Computed values

Al(CH₂CHCH₂)Cl₂* decomposition to Al(CH₂CHCH₂)Cl* + Cl* on NiAl(100) by non-spin-polarized r²SCAN+rVV10//rev-vdW-DF2 (remark: the same calculation in rev-vdW-DF2 missed its lab check; these minima needn't be the lowest) => forward Eb with the local minimum just ahead of the TS on the path as initial state 0.035 eV, reverse Ea from the product-side minimum next to the TS 0.061 eV
β-Si₃N₄(0001) functionalized with NH₂ at 6.0/nm² and NH at 6.0/nm², band of the rock of CH3 bonded to N (mixed with the antisymmetric N-C stretch of CH3 bonded to N; the 3rd highest in wavenumber of 3 such; 4 modes per cell) at the reacting site after the step N-H* + HfCp(NMe2)3 → N-Hf(C5H5)(NMe2)2* + HNMe2, in-plane cell area of 1.5 nm² by r²SCAN+rVV10 (remark: such values missed their lab check in r2SCAN+rVV10; the product may have lower forms) => intensity-weighted average harmonic wavenumber 1073 cm^-1, harmonic frequency with H replaced by D 829 cm^-1
WSi₂ (I4/mmm, no. 139), Nᵢ migration, fastest direction, in the (001) plane, at 1 bar N₂, assuming a dilute solution and no compound formation by r²SCAN+rVV10 + harmonic transition-state theory on rescaled r²SCAN geometries and vibrations (remark: not checked against measurements) => log10 permeability in atoms/(m·s) at 100 °C -36.9, log10 permeability in atoms/(m·s) at 400 °C -12.5, log10 permeability in atoms/(m·s) at 800 °C -1.2
amorphous indium gallium zinc oxide with an atomic ratio of In:Ga:Zn = 2:3:1, O atom (bonded to 1 In and 2 Ga; to 1 In and 3 Ga without the defect; 3.68 Å from the defect) at an O vacancy holding two H (charge +2; as one H on metal and a hydroxyl; the missing O was bonded to 2 In and 2 Ga; nearest metals Ga at 1.9 Å, Ga at 2.4 Å, In at 2.5 Å, In at 3.0 Å and In at 3.4 Å) by r2SCAN (remark: such values missed their lab check; a learned potential made the glass) => electric quadrupole coupling constant C_Q of the O-17 nucleus 5.00 MHz, electric-field-gradient (EFG) asymmetry η 0.22
IrSi (Pnma, no. 62), vacancy-mediated migration of Na, Si-site species + V_Si pair, cell setting with b < a < c by PBEsol on r²SCAN geometries (remark: the same calculation in r2SCAN missed its lab check; may not be converged with the cell's size; an upper bound) => Ea for diffusion at constant cv 0.90 eV
[Pb(C₂H₃O₂)(OH)(H₂O)] in water, roughly seesaw, singlet, ligand bound by 2 carboxyl O; ligand, in any protonation state: acetate by B3LYP-D4/C-PCM with no outer waters => largest harmonic wavenumber 3830 cm^-1
sixth transition state in the aqueous cleavage of the Ge-O bond of GeF3-OSi(OH)3 (a cluster model of a silicate of Ge) by H3PO4, 3 further explicit waters, etchant at 1 mol/L, associative path; at this point: Ge-O breaks by ωB97M-V/SMD//B3LYP-D4 => intrinsic atomic orbital (IAO) charge on the Ge center 1.88 e, q_IAO(leaving O) -0.92 e
(CH₃)₃CNH* → CH₃C(CH₃)NH* + CH₃* on Hf/N-terminated HfN(100) by r²SCAN+rVV10//rev-vdW-DF2 (remark: not checked against measurements) => ΔrE for separately adsorbed species -0.26 eV
OsAl (Pm-3m, no. 221), vacancy-mediated migration of Sc, substituting for Al, as a complex with a vacant Al site by PBEsol on r²SCAN geometries (remark: not checked against measurements; in the lowest pair an atom of Os has filled the Al vacancy and left its own site empty) => Eb(solute–vacancy), with Eb > 0 for attraction 0.22 eV
the aqueous cleavage of the Nb-O bond of NbO(OH)2-ONbO(OH)2 (a cluster model of Nb2O5) by HF2⁻, 3 further explicit waters, etchant at 1 mol/L, a path on which the metal first binds the new group by ωB97M-V/SMD//B3LYP-D4 (remark: this method missed its lab check; the change with temperature is unreliable; rough, as its top isn't a saddle; the metal has fewer neighbors than in many solids, so may react far more easily than its film; the metal may hold too few waters; ωB97M-V's barriers on metals are below measured ones; forms with a further bridge, which can be much lower, were left out) => log₁₀(k_TST/s⁻¹) per bond (80 °C, [etchant] = 1 M) 5.3
bare Ir(111) substrate, ordered monolayer of the phosphonic acid C8H19O3P (R-PO(OH)2 → RPO3* + H2, R = octyl), 4.49 molecules/nm², 2 per cell by rev-vdW-DF2 (remark: this kind of calculation missed its lab check; such tilts were far too large) => mean polar angle of the tail axes w.r.t. the surface normal 39 °
wurtzite GaN (P63mc), Be on Ga's site next to Mg on Ga's site, charge -1, spin 1/2, about C1 symmetry, nucleus: Ga with 4 N at 1.94 to 1.96 Å, 1.96 Å from the atom with the most spin by r²SCAN on HSE06 geometries (remark: the isotropic part lacks core polarization; in a test radical the isotropic part was over 25% off the all-electron value) => isotropic hf interaction constant a of ⁶⁹Ga -96.6 MHz, Ga-69 dipolar hyperfine constant A_dip (A∥ = A_iso + 2A_dip) -1.53 MHz
amorphous Ga-Zn oxide (Ga:Zn = 1:2), O atom (neighbours Zn at 1.86 Å (which has 4 O), Zn at 1.88 Å (4 O), Zn at 1.91 Å (4 O)), defect-free, quenched sample 6, 1 eV broadening, energy scale calibrated to ZnO's measured peak by LAK with a full core hole on r²SCAN geometries (remark: such values missed their lab check; a learned potential made the glass) => O K-edge XANES onset energy at σ = 0.25 Mb 531.51 eV, O K-edge XAS centroid (528–548 eV) 538.54 eV, photon energy at the only peak of the oxygen K-edge X-ray absorption spectrum 535.5 eV
monoclinic HfO₂, Nb–S defect pair (NbHf–SO), ground-state configuration in each charge state by r2SCAN (remark: not checked against measurements) => E(0/-) - E_VBM 3.52 eV, shift per unit pressure of the (0/-1) defect level measured from the valence band edge, ET − EV 18 meV/GPa, pressure coefficient of EC − ε(0/-1) -13 meV/GPa
IrAl (Pm-3m), Bi migration by the vacancy mechanism, on Al's site, paired with a vacancy of Al by r2SCAN (remark: this method missed its lab check; the ideal crystal is unstable in this method; an upper bound) => Ea for diffusion at constant cv 1.26 eV
h-BN (P6₃/mmc, no. 194), C–N defect pair (CB–NB), at the measured lattice, charge 0, spin 1/2, about C1 symmetry, nucleus: B with 3 N at 1.43 to 1.44 Å, 2.42 Å from the atom with the most spin, the lower in isotropic coupling's size of 2 such by DD-PBE0 on HSE06 geometries => isotropic hyperfine parameter a for ¹¹B 14.8 MHz, dipolar hyperfine coupling T of ¹¹B (A∥ = a_iso + 2T) 2.31 MHz, ¹¹B quadrupolar coupling constant CQ 3.63 MHz, Voronoi spin population of the atom 0.013 electrons